First-principles data

[HSE06 on r²SCAN+rVV10 geometries] a free-standing (101) film of 8 cation layers cut from polar orthorhombic (Pca21) Hf0.5Zr0.5O2, polar axis c, Hf and Zr in alternate planes, with 1 × (NH2⁻ added on the positive face and H⁺ added on the negative face) per 37 Å² cell (remark: not checked against measurements; sensitive to the arrangement of H): electron potential energy in vacuum outside the positive polar surface minus that outside the negative one = 0.51 eV, ΔIP vs. bare film (bulk VBM reference, mean of both surfaces) = -0.38 eV
[PBEsol on r²SCAN+rVV10 geometries] Pca2_1 HfO2 (101) slab in vacuum (8 cation layers), c-axis polarization, 4 H2O added to each side of the slab, in-plane cell area 36 Å² (remark: not checked against measurements; it may have no barrier to the lower form; some molecules are loosely bound and turn easily; sensitive to the arrangement of H; only metastable): electron potential energy in vacuum outside the positive polar surface minus that outside the negative one = -2.04 eV
[r²SCAN on r²SCAN+rVV10 geometries] Pca2_1 ZrO2 (111) slab in vacuum (2 cation layers), c-axis polarization, per 46 Å² cell: 1 extra OH⁻ on the positive side, 1 extra H⁺ on the negative side (remark: not checked against measurements; sensitive to the arrangement of H): electron potential energy in vacuum outside the positive polar surface minus that outside the negative one = 0.32 eV